{"compound": "ordered Cd0.75Zn0.25S", "space_group": "No. 156", "system": "point defect Mn_{Zn} (site 1 of 2), 1 out of 6", "method": "HSE06", "computed largest energy gap near the Fermi level [eV]": 2.273, "computed energy of the lowest unoccupied state relative to the highest occupied state [eV]": 2.273, "net magnetic moment of the simulation cell (spin only) [Bohr magnetons]": 5, "maximum site-projected spin moment [Bohr magnetons]": 4.492}
{"compound": "ordered Sr2Sb0.5As0.5", "space_group": "No. 123", "system": "point defect Ca_{Sr}, 1 out of 16", "method": "WC", "mean density of states in a window of roughly ±0.4 eV centred on EF [states/eV per atom]": 0.940}
{"compound": "4H-SnS2", "system": "point defect Cd_{Sn}, 1 out of 18", "method": "rev-vdW-DF2", "remark": "doubtful: the moment doesn't fit the electron count, so bands are partly filled on this k-mesh", "net magnetic moment of the simulation cell (spin only) [Bohr magnetons]": 0.507, "maximum site-projected spin moment [Bohr magnetons]": 0.046}
{"compound": "chalcopyrite AgAlSe2", "system": "vanadium-for-silver substitution, 25% V-doped", "method": "DD-RSH-CAM", "net magnetic moment of the simulation cell (spin only) [Bohr magnetons]": 4, "maximum site-projected spin moment [Bohr magnetons]": 3.139}